Simulation summary

PBEsol run on Al1 Ni1 Zn1 (#131), on the lattice of NiZnGa finished: resistivity times mean free path, ρλ (in the basal plane) = 8.782 10⁻¹⁶ Ω m², resistivity times mean free path, ρλ (along c) = 13.58 10⁻¹⁶ Ω m²
LDA run on fcc Ca (#225), +3% uniaxial strain along [111], other dimensions held finished: resistivity times mean free path, ρλ (in the basal plane) = 12.46 10⁻¹⁶ Ω m², resistivity times mean free path, ρλ (along c) = 15.54 10⁻¹⁶ Ω m², energy relative to the unstrained cell = 3.553 meV/atom, uniaxial stress, positive in tension = 1.122 GPa